With r2SCAN+rVV10, we obtain for cadmium on the silicon site (Cd_Si) in ε-cobalt monosilicide (1 in 16) (remark: doubtful: the moment doesn't fit the electron count, so bands are partly filled on this k-mesh) a net spin magnetisation per cell of 2.96 μB and a largest on-site spin moment of 0.632 μB.

Calculations on a neutral chlorine vacancy defect (Vac_Cl) (site 1 of 2) in tetragonal BrCl₃Cs₄ (space group I4/mmm) (32-atom cell) with LDA (remark: doubtful) yield a net spin magnetisation per cell of 0.500 μB and a largest on-site spin moment of 0.073 μB.

With TPSS, we obtain for substitutional chlorine (Cl_C) in rhombohedral graphite (carbon) (3.12% Cl) (remark: doubtful) a net spin magnetisation per cell of 0.486 μB and a largest on-site spin moment of 0.043 μB.

With TASK, we obtain for a neutral Xe interstitial in CsCdVCl6 (space group P312) (27-atom cell) a net spin magnetisation per cell of 6 μB and a largest on-site spin moment of 2.025 μB.

Calculations on nitrogen on the oxygen site (N_O) in trigonal IKO₆Pt (space group P312) (1 in 18) with LDA yield a net spin magnetisation per cell of 1 μB and a largest on-site spin moment of 0.643 μB.

With r2SCAN+rVV10, we obtain for a neutral fluorine vacancy defect (Vac_F) (5-fold site) in tetragonal francium thallium fluoride Fr₄TlF₅ (space group I4) (40-atom cell) a net spin magnetisation per cell of 1 μB and a largest on-site spin moment of 0.181 μB.

With r2SCAN, we obtain for a neutral rubidium interstitial (Rbᵢ) in rhombohedral rubidium chromium selenide RbCrSe₂ (space group R3̄m) (28-atom cell) a net spin magnetisation per cell of 22 μB and a largest on-site spin moment of 3.252 μB.

Calculations on indium on the zinc site (In_Zn) (site 1 of 3) in monoclinic Mg₂Se₂Te₃Zn₃ (space group Cm) (1 in 9) with r2SCAN+D3(BJ)-ATM (remark: doubtful: the moment doesn't fit the electron count, so bands are partly filled on this k-mesh) yield a net spin magnetisation per cell of 0.875 μB and a largest on-site spin moment of 0.206 μB.

With PBEsol, we obtain for bismuth on the selenium site (Bi_Se) (site 1 of 2) in triclinic Pb₈S₅Se₃ (space group P1̄) (1 in 6) (remark: doubtful) a net spin magnetisation per cell of 0.161 μB and a largest on-site spin moment of 0.037 μB.

Calculations on Cd substituting for La in delafossite LaCuO2 (space group R-3m) (1 in 8) with r2SCAN yield a net spin magnetisation per cell of 1 μB and a largest on-site spin moment of 0.096 μB.

With vdW-DF-C09, we obtain for indium on the copper site (In_Cu) (site 1 of 2) in triclinic copper niobium oxide Cu₃Nb₂O₈ (space group P1̄) (1 in 6) (remark: not the ground state) a net spin magnetisation per cell of 0.000 μB and a largest on-site spin moment of 0.002 μB.

With mTASK, we obtain for Re substituting for Si in Zn2SiO4 (space group I-42d) (1 in 4) a net spin magnetisation per cell of 1 μB and a largest on-site spin moment of 0.843 μB.

Calculations on nickel on the boron site (Ni_B) in chalcopyrite BCuS₂ (1 in 10) with PBEsol (remark: doubtful: the moment doesn't fit the electron count, so bands are partly filled on this k-mesh) yield a net spin magnetisation per cell of 2.554 μB and a largest on-site spin moment of 0.981 μB.

With PBEsol, we obtain for hafnium on the lutetium site (Hf_Lu) in hexagonal francium lutetium sulfide FrLuS₂ (space group P6₃/mmc) (1 in 8) (remark: doubtful) a net spin magnetisation per cell of 0.333 μB and a largest on-site spin moment of 0.079 μB.

Calculations on carbon on the nitrogen site (C_N) (site 2 of 7) in rhombohedral scandium aluminum nitride Sc₄Al₃N₇ (space group R3m) (14.3% C) with r2SCAN+rVV10 (remark: doubtful) yield a net spin magnetisation per cell of 0.070 μB and a largest on-site spin moment of 0.053 μB.

With PBEsol, we obtain for gadolinium on the lanthanum site (Gd_La) in orthorhombic lanthanum orthotantalate (1 in 4) a net spin magnetisation per cell of 7 μB and a largest on-site spin moment of 6.848 μB.

Calculations on a neutral Co-on-Cu antisite in La2CoCuO6 (space group R-3) (40-atom cell) with HSEsol (remark: doubtful) yield a net spin magnetisation per cell of 8 μB and a largest on-site spin moment of 1.949 μB.

With PBEsol, we obtain for a neutral sulfur vacancy defect (Vac_S) in trigonal Ge₂SSnTe₂ (space group P3m1) (24-atom cell) (remark: doubtful: the moment doesn't fit the electron count, so bands are partly filled on this k-mesh) a net spin magnetisation per cell of 0.548 μB and a largest on-site spin moment of 0.037 μB.

With MS1, we obtain for a neutral yttrium vacancy defect (Vac_Y) (site 1 of 2) in trigonal ClH₂I₃Y₂ (space group P3m1) (32-atom cell) (remark: doubtful) a net spin magnetisation per cell of 2.906 μB.

Calculations on boron on the nitrogen site (B_N) in pyrite-type N₂Si (1 in 16) with r2SCAN yield a net spin magnetisation per cell of 2 μB.

Calculations on a neutral terbium vacancy defect (Vac_Tb) in rhombohedral rubidium terbium sulfide RbTbS₂ (space group R3̄m) (28-atom cell) with HLE17 yield a net spin magnetisation per cell of 39 μB and a largest on-site spin moment of 5.507 μB.

With PBEsol, we obtain for tin on the tellurium site (Sn_Te) in cubic magnesium telluride (space group F4̄3m) (1 in 27) a net spin magnetisation per cell of 1.998 μB and a largest on-site spin moment of 0.552 μB.

With PBEsol, we obtain for nickel on the vanadium site (Ni_V) in wolframite-type indium orthovanadate (space group P2/c) (1 in 4) a net spin magnetisation per cell of 1 μB and a largest on-site spin moment of 0.249 μB.

With revTPSS, we obtain for ruthenium on the vanadium site (Ru_V) in orthorhombic magnesium orthovanadate (space group Cmce) (1 in 4) a net spin magnetisation per cell of 1 μB and a largest on-site spin moment of 0.591 μB.

With r2SCAN, we obtain for mercury on the gallium site (Hg_Ga) in monoclinic indium gallium selenide InGaSe₃ (space group C2/m) (1 in 6) (remark: doubtful: the moment doesn't fit the electron count, so bands are partly filled on this k-mesh) a net spin magnetisation per cell of 0.561 μB and a largest on-site spin moment of 0.114 μB.

With mTASK, we obtain for a neutral silicon vacancy defect (Vac_Si) in tetragonal lithium strontium orthosilicate (space group I4̄2m) (32-atom cell) a net spin magnetisation per cell of 3.999 μB and a largest on-site spin moment of 0.780 μB.

Calculations on Al substituting for Ti in ZnTiF6 (space group P-31c) (1 in 6) with r2SCAN+D3(BJ)-ATM yield a net spin magnetisation per cell of 1 μB and a largest on-site spin moment of 0.080 μB.

Calculations on bismuth on the magnesium site (Bi_Mg) (6-fold site) in tetragonal dimagnesium titanate (1 in 8) with r2SCAN yield a net spin magnetisation per cell of 0.999 μB and a largest on-site spin moment of 0.717 μB.

Calculations on selenium on the bromine site (Se_Br) in rhombohedral rubidium lead bromide Rb₄PbBr₆ (space group R3̄c) (8.33% Se) with BLYP yield a net spin magnetisation per cell of 0.999 μB and a largest on-site spin moment of 0.311 μB.

Calculations on cadmium on the thallium site (Cd_Tl) in rhombohedral rubidium thallium iodide RbTlI₂ (space group R3m) (1 in 7) with LDA yield a net spin magnetisation per cell of 1 μB and a largest on-site spin moment of 0.515 μB.

With WC, we obtain for O substituting for F in rutile MgF2 (space group P42/mnm) (12.5% O) a net spin magnetisation per cell of 1 μB and a largest on-site spin moment of 0.790 μB.

Calculations on a neutral fluorine interstitial (Fᵢ) in rhombohedral ClCsF₆ (space group R3̄) (24-atom cell) with PBEsol yield a net spin magnetisation per cell of 1 μB and a largest on-site spin moment of 0.594 μB.